| crystal | space group | system | theory | result |
|---|---|---|---|---|
| CaScSe2 | P4/mmm, #123 | hafnium atom occupying a calcium lattice site (Hf_Ca), substitution level 1/8 | r²SCAN+SOC | density of states within about 0.4 eV of the Fermi level 0.402 states/eV per atom |
| In2NNi6 | Fm-3m, #225 | - | LAK | density of states within about 0.4 eV of the Fermi level 0.558 states/eV per atom |
| 1T-PtSe2 | P-3m1, #164 | silicon atom occupying a selenium lattice site (Si_Se), substitution level 1/18 | r²SCAN+D3(BJ) | density of states within about 0.4 eV of the Fermi level 0.181 states/eV per atom |
| Mo9NiSi6 | C2, #5 | neutral vacant silicon site (Va_Si) (next to 9 Mo and 1 Ni), supercell size: 32 atoms | DFT-r2SCAN | density of states within about 0.4 eV of the Fermi level 0.603 states/eV per atom |
| Au3Ca3Mg2 | P63/mcm, #193 | neutral gold antisite on the magnesium site (Au_Mg), supercell size: 32 atoms | DFT-r2SCAN | density of states within about 0.4 eV of the Fermi level 0.500 states/eV per atom |
| Al8CaMn4 | Immm, #71 | neutral calcium antisite on the aluminum site (Ca_Al) (12-fold site), supercell size: 26 atoms | PBEsol+SOC | density of states within about 0.4 eV of the Fermi level 0.800 states/eV per atom; net spin moment of the cell 0.078 μB; largest spin moment on one atom 0.076 μB; largest orbital moment on one atom, in size 0.001 μB |
| Ge3Ni2RhSc3 | Amm2, #38 | - | LAK | density of states within about 0.4 eV of the Fermi level 0.475 states/eV per atom |
| Mn3Al10 | P63/mmc | Ag substituting for Mn, 1 in 6 | DFT-HSE06 | density of states within about 0.4 eV of the Fermi level 0.350 states/eV per atom; spin polarisation near the Fermi level -4.28 %; net spin moment of the cell 15.72 μB; largest spin moment on one atom 3.574 μB |
| HfPd2Te6 | P-3m1, #164 | platinum atom occupying a palladium lattice site (Pt_Pd), substitution level 1/8 | TM | density of states within about 0.4 eV of the Fermi level 0.476 states/eV per atom |
| Pt2SrZn3 | P6/mmm, #191 | lanthanum atom occupying a strontium lattice site (La_Sr), substitution level 1/6 | r²SCAN+D3(BJ) | density of states within about 0.4 eV of the Fermi level 0.364 states/eV per atom |
| Co2FeGa2HfIr2 | P-4m2, #115 | - | DFT-PBEsol | density of states within about 0.4 eV of the Fermi level 0.533 states/eV per atom; spin polarisation near the Fermi level -36.19 %; largest spin moment on one atom 2.713 μB |
| GeSiTa2V2 | P4mm, #99 | - | DFT-r2SCAN | density of states within about 0.4 eV of the Fermi level 0.521 states/eV per atom |
| CdGe2MgRh8Zn4 | I4/mmm, #139 | - | HSE12s | density of states within about 0.4 eV of the Fermi level 0.252 states/eV per atom; energy of mixing from MgRh4Zn2Ge and CdRh4Zn2Ge in the P4/mmm structure 2.365 meV/atom |
| B2Ta3 | P4/mbm, #127 | iridium atom occupying a tantalum lattice site (Ir_Ta) (6-fold site), substitution level 1/18 | HISS | density of states within about 0.4 eV of the Fermi level 0.192 states/eV per atom |
| L12 Co3Ta | Pm-3m, #221 | lithium atom occupying a cobalt lattice site (Li_Co), substitution level 1/24 | DFT-PBEsol | density of states within about 0.4 eV of the Fermi level 1.085 states/eV per atom |
| SSn | Amm2, #38 | - | DFT-HSE06 | density of states within about 0.4 eV of the Fermi level 0.033 states/eV per atom |
| AgAlLa4 | P4/mmm, #123 | neutral silver antisite on the lanthanum site (Ag_La) (next to 4 Ag, 1 Al and 9 La), supercell size: 24 atoms | r²SCAN+D4 | density of states within about 0.4 eV of the Fermi level 0.997 states/eV per atom |
| Al5Fe2Ti | I4/mmm, #139 | - | DFT-HSE06 | density of states within about 0.4 eV of the Fermi level 0.276 states/eV per atom; spin polarisation near the Fermi level -10.17 %; largest spin moment on one atom 2.917 μB |
| CuSc3 | Immm, #71 | neutral native copper interstitial (Cu_i), supercell size: 36 atoms | DFT-r2SCAN | density of states within about 0.4 eV of the Fermi level 1.041 states/eV per atom |
| Ti2CSb | R-3m | - | DFT-HSE06 | density of states within about 0.4 eV of the Fermi level 0.647 states/eV per atom |
| Ge2Hf3Ni4Si2 | C2/m, #12 | indium atom occupying a silicon lattice site (In_Si), substitution level 1/6 | HISS | density of states within about 0.4 eV of the Fermi level 0.241 states/eV per atom |
| MgNi2Si2 | I4/mmm | - | DFT-HSE06 | density of states within about 0.4 eV of the Fermi level 0.380 states/eV per atom |
| CoIrW6 | Pm-3, #200 | indium atom occupying an iridium lattice site (In_Ir), substitution level 1/4 | DFT-PBEsol | density of states within about 0.4 eV of the Fermi level 1.005 states/eV per atom; net spin moment of the cell 0.000 μB; largest spin moment on one atom 0.000 μB |
| AgAu4Cu2Sn5 | P3m1, #156 | neutral vacant gold site (Va_Au) (site 2 of 4), supercell size: 36 atoms | HISS | density of states within about 0.4 eV of the Fermi level 0.315 states/eV per atom |